| Compound | Symmetry | System | Method | Remark | Result | observed |
|---|---|---|---|---|---|---|
| tetragonal NiPd | P4/mmm | 22% unlike-species pairs, P4/mmm ordering | MEAM (force field) | - | elastic constant C44 84.60 GPa; Poisson's ratio (Hill average) 0.343; longitudinal speed of sound in a polycrystal 5.109 km/s; transverse speed of sound in a polycrystal 2.499 km/s; elastic Debye temperature 355.9 K | - |
| trigonal WSiC2 | P3m1 | +2.25% equibiaxial strain in (0001) | PBEsol | - | strain normal to the (0001) plane -1.140 % | - |
| trigonal Hf2NbO6 | P-3m1 | - | PBE | - | density of states within about 0.2 eV of the Fermi level 0.681 states/eV per atom | - |
| stannite-type Cu2ZnGeTe4 | - | uniaxial strain ∥ [001]: +3% | LDA | - | lowest optical phonon at the zone centre (negative if imaginary) 55.33 cm⁻¹ | - |
| rhombohedral HPTe3 | R-3 | - | PET-OMat-S (machine-learned potential) | - | formation energy 0.34 eV per atom | - |
| trigonal Co2NiGe6 | P-3m1 | - | PET-OMat-S (machine-learned potential) | - | lowest optical phonon at the zone centre (negative if imaginary) 63.95 cm⁻¹ | - |
| tetragonal RuIr | P4/mmm | - | PBEsol | without LO-TO splitting | highest zone-center phonon frequency 183 cm⁻¹ | - |
| trigonal InAl2N3 | P3m1 | uniaxial strain ∥ [1-100]: -2% | HSE06@PBE | - | calculated band gap 1.53 eV | - |
| GST-124 | - | sheet, under an in-plane biaxial strain of +1% | PBE | doubtful | electron affinity 4.40 eV | - |
| orthorhombic ZrTi2O6 | C222 | - | MACE-MPA-0 (machine-learned potential) | - | formation energy -3.19 eV per atom | - |
| 2H-SiC | P63mc | started as wurtzite | r2SCAN | doubtful: it includes the strain energy of another functional's geometry | energy relative to the P63mc structure 3.97 meV/atom | - |
| MgCo2O4 | Fd-3m | started as I41/amd | PBE | - | density 5.031 g/cm³; mean distance to the nearest neighbour 1.936 Å; lattice constant a 8.165 Å; shortest distance from Co to another atom 1.930 Å | a = 8.107 Å (spinel) |
| trigonal ordered Sc0.5Ga0.5N | P3m1 | - | r2SCAN | - | calculated band gap 2.67 eV | - |
| monoclinic SnSi5C2Ge4 | Cm | uniaxial strain ∥ [100]: +2.4% | PET-MAD-S 1.6 (machine-learned potential) | - | energy relative to the unstrained cell 4.110 meV/atom; uniaxial stress, positive in tension 3.091 GPa | - |
| rhombohedral CaMgOS | R3m | - | HSE06@PBE | - | calculated smallest direct gap 3.296 eV | - |
| MoCSi | I4mm | +1.6% biaxial strain in the (001) plane, other dimensions held | PET-OMat-S (machine-learned potential) | - | lowest optical phonon at the zone centre (negative if imaginary) 173.8 cm⁻¹ | - |
| rhombohedral ordered Cd0.5Zn0.5Te | R3m | - | revTPSS | - | volume 31.7 Å³ per atom | - |
| rhombohedral Lu2GaAlO6 | R3 | - | PBEsol | doubtful | lattice constant a 5.280 Å; mean distance from the Lu site to its 6 nearest neighbours 2.211 Å | - |
| α-MoSi2 | I4/mmm | +2% biaxial strain in the (110) plane | optB86b-vdW | - | density of states within about 0.2 eV of the Fermi level 0.097 states/eV per atom | - |
| cubic rubidium calcium trichloride | - | - | MACE-MPA-0 (machine-learned potential) | - | bulk modulus 24 GPa | - |
| h-BN | P63/mmc | +0.8% uniaxial strain along [1-100] | r2SCAN | doubtful | hole mass (harmonic mean over directions) 0.984 m_e | - |
| tetragonal Pb2SbTaO6 | P4/mmm | - | MACE-MPA-0 (machine-learned potential) | - | volume 14.8 Å³ per atom | - |
| trigonal GeNbCSn | P3m1 | - | MACE-MPA-0 (machine-learned potential) | - | lowest optical phonon at the zone centre (negative if imaginary) 32.40 cm⁻¹ | - |
| cubic Ge2ZrTiO6 | Fm-3m | - | r2SCAN | doubtful | hole mass (harmonic mean over directions) 1.564 m_e | - |